* tetragonal (P42/nmc) Hf0.5Zr0.5O2 with Al on 6.25% of the cation sites and Ta on 6.25% of the cation sites, clamped to the polar phase's (001) plane at +2% biaxial strain, in its own lowest orientation, one quasi-random Hf14Zr14Al2Ta2O64 cell: r2SCAN+rVV10 (remark: this method missed its lab check; the tetragonal cell is distorted, and is tetragonal only on average) mean static relative permittivity at constant strain 27.7, static ε^S33 in the film frame, with the fourfold axis in the film plane 32.4, ε_min^S (static, smallest principal value) 17.5, intermediate principal value of the clamped static dielectric tensor 28.2, maximum principal value of the clamped static dielectric tensor (constant strain) 37.5
* anatase-phase TiO2 in which zirconium replaces 1 of the titanium atoms in 8 formula units, film orientation: (101), biaxial strain: 0%, SG: P-42m, axes: ideal anatase cell, T: 0 K, single domain, constant strain: GGA-PBEsol (remark: the same calculation in r2SCAN+rVV10 missed its lab check) mean static relative permittivity 71.7, through-thickness static relative permittivity 85.2, total (electronic + ionic) dielectric constant along a 93.9, static relative permittivity along the b axis 94.0, static k value in the c direction 27.2
* rutile TiO2 with 1 N for O and 1 F for O in 8 formula units, lowest arrangement found, stress-free, space group Cm, the ideal rutile cell's axes a ≤ b, single domain at 0 K and fixed strain: DFT-LDA (remark: the same calculation in r2SCAN+rVV10 missed its lab check; undoped rutile TiO2 comes out much too soft) mean static relative permittivity 108, total (electronic + ionic) dielectric constant along a 90.4, static relative permittivity along the b axis 90.4, static k value in the c direction 144
* polar orthorhombic (Pca21) HfO2 with Be on 3.12% of the cation sites and compensating vacancies on 1.56% of the O sites, (001) film, biaxial strain ε = -2%, one quasi-random cation arrangement in a Hf31BeO63 cell: r2SCAN+rVV10 (remark: not checked against measurements) mean static relative permittivity at constant strain 19.6, κ along the surface normal of the film (static, fixed strain) 21.1, one third of the trace of the optical dielectric tensor 4.67, long-axis (a) static dielectric constant, strain-clamped 17.2, strain-clamped static dielectric constant εbb 20.6, polar-axis (c) static dielectric constant, strain-clamped 21.1
* polar Pca2₁ phase of HfO2 with 6.25 cat.% Ce, (001) film, biaxial strain ε = -2%, one quasi-random cation arrangement in a Hf30Ce2O64 cell: r2SCAN+rVV10 (remark: not checked against measurements) mean static relative permittivity at constant strain 20.7, κ along the surface normal of the film (static, fixed strain) 22.1, one third of the trace of the optical dielectric tensor 4.89, long-axis (a) static dielectric constant, strain-clamped 18.4, strain-clamped static dielectric constant εbb 21.7, polar-axis (c) static dielectric constant, strain-clamped 22.1
* tetragonal (P42/nmc) ZrO2 with Ca on 3.12% of the cation sites and compensating vacancies on 1.56% of the O sites, clamped to the polar phase's (001) plane at -2% biaxial strain, in its own lowest orientation, one quasi-random Zr31CaO63 cell: GGA-PBEsol (remark: the same calculation in r2SCAN+rVV10 missed its lab check) mean static relative permittivity at constant strain 39.9, static ε^S33 in the film frame, with the fourfold axis in the film plane 53.1, ε_min^S (static, smallest principal value) 21.0, intermediate principal value of the clamped static dielectric tensor 45.1, maximum principal value of the clamped static dielectric tensor (constant strain) 53.7
* (Al, Ta) co-doped monoclinic HfO2 (P21/c) with 6.25% Al and 6.25% Ta on the cation sites, Hf28Al2Ta2O64 SQS supercell, one configuration, matched to the polar phase's (001) plane at -2% biaxial strain, own lowest-energy orientation: GGA-PBEsol (remark: not checked against measurements) mean static relative permittivity at constant strain 18.2, static permittivity normal to the film at fixed strain, with its long axis along the film's normal and its twofold axis in the film's plane 15.5, one third of the trace of the optical dielectric tensor 5.00, ε_min^S (static, smallest principal value) 15.1, intermediate principal value of the clamped static dielectric tensor 19.5, maximum principal value of the clamped static dielectric tensor (constant strain) 19.9
* polar Pca2₁ phase of HfO2 with 6.25 cat.% Ti, (111) film, biaxial strain ε = +2%, one quasi-random cation arrangement in a Hf30Ti2O64 cell: r2SCAN+rVV10 (remark: not checked against measurements) mean static relative permittivity at constant strain 25.7, κ along the surface normal of the film (static, fixed strain) 23.8, one third of the trace of the optical dielectric tensor 4.83, long-axis (a) static dielectric constant, strain-clamped 21.4, strain-clamped static dielectric constant εbb 27.9, polar-axis (c) static dielectric constant, strain-clamped 27.8
* polar orthorhombic (Pca21) Hf0.5Zr0.5O2 with Ga on 6.25% of the cation sites and compensating vacancies on 1.56% of the O sites, (001) film, biaxial strain ε = +2%, one quasi-random cation arrangement in a Hf15Zr15Ga2O63 cell: DFT-LDA (remark: not checked against measurements) mean static relative permittivity at constant strain 26.2, κ along the surface normal of the film (static, fixed strain) 28.3, one third of the trace of the optical dielectric tensor 5.26, long-axis (a) static dielectric constant, strain-clamped 21.4, strain-clamped static dielectric constant εbb 28.8, polar-axis (c) static dielectric constant, strain-clamped 28.3
* tetragonal (P42/nmc) ZrO2:Lu with Lu at a cation-site fraction of 6.25% and compensating V_O at an O-site fraction of 1.56%, Zr30Lu2O63 SQS supercell, one configuration, matched to the polar phase's (001) plane at 0% biaxial strain, own lowest-energy orientation: GGA-PBEsol (remark: the same calculation in r2SCAN+rVV10 missed its lab check) mean static relative permittivity at constant strain 49.1, static ε^S33 in the film frame, with the fourfold axis in the film plane 63.7, ε_min^S (static, smallest principal value) 21.1, intermediate principal value of the clamped static dielectric tensor 58.4, maximum principal value of the clamped static dielectric tensor (constant strain) 67.8
* monoclinic (P21/c) ZrO2 with Y on 12.5% of the cation sites and compensating vacancies on 3.12% of the O sites, stress-free, one quasi-random Zr28Y4O62 cell: HSE06 hybrid DFT mean static relative permittivity at constant strain 19.0, one third of the trace of the optical dielectric tensor 4.36, ε_min^S (static, smallest principal value) 16.6, intermediate principal value of the clamped static dielectric tensor 19.4, maximum principal value of the clamped static dielectric tensor (constant strain) 21.0
* tetragonal (P42/nmc) Hf0.5Zr0.5O2 with Sr on 3.12% of the cation sites and compensating vacancies on 1.56% of the O sites, clamped to the polar phase's (001) plane at -2% biaxial strain, in its own lowest orientation, one quasi-random Zr16Hf15SrO63 cell: DFT-LDA (remark: the same calculation in r2SCAN+rVV10 missed its lab check; linear only in small fields) mean static relative permittivity at constant strain 46.0, static relative permittivity perpendicular to the film (constant strain, fourfold axis normal to the film) 21.6, ε_min^S (static, smallest principal value) 21.5, intermediate principal value of the clamped static dielectric tensor 47.5, maximum principal value of the clamped static dielectric tensor (constant strain) 68.9
* rutile TiO2/SiO2 (001) superlattice, 3 and 1 cation planes in turn, stress-free, space group Amm2, the ideal rutile cell's axes a ≤ b, single domain at 0 K and fixed strain: GGA-PBEsol (remark: the same calculation in r2SCAN+rVV10 missed its lab check; the cell is polar, so this may be a frozen ferroelectric's response; undoped rutile TiO2 comes out much too soft) mean static relative permittivity 61.0, static εr normal to the layers 101, total (electronic + ionic) dielectric constant along a 41.0, static relative permittivity along the b axis 41.0, static k value in the c direction 101
* polar orthorhombic (Pca21) ZrO2 with S on 3.12% of the anion sites, fully relaxed Zr32O62S2 supercell: r2SCAN+rVV10 mean static relative permittivity at constant strain 26.1, long-axis (a) static dielectric constant, strain-clamped 22.8, strain-clamped static dielectric constant εbb 27.4, polar-axis (c) static dielectric constant, strain-clamped 28.1
* Pca2_1 ZrO2:(La,Gd) with 6.25% La and 6.25% Gd on the cation sublattice and 3.12% charge-compensating V_O on the O sublattice, zero stress, one Zr28La2Gd2O62 special quasirandom structure (SQS): HSE06 hybrid DFT (remark: the polar phase is strongly distorted; linear only in small fields) mean static relative permittivity at constant strain 27.7, long-axis (a) static dielectric constant, strain-clamped 22.3, strain-clamped static dielectric constant εbb 27.8, polar-axis (c) static dielectric constant, strain-clamped 33.2
* polar orthorhombic (Pca2_1) HfO2, W on 12.5% of cation sites, compensating cation vacancies on 6.25% of cation sites, zero stress, one Hf26W4O64 special quasirandom structure (SQS): r2SCAN+rVV10 mean static relative permittivity at constant strain 24.2, long-axis (a) static dielectric constant, strain-clamped 20.4, strain-clamped static dielectric constant εbb 26.0, polar-axis (c) static dielectric constant, strain-clamped 26.4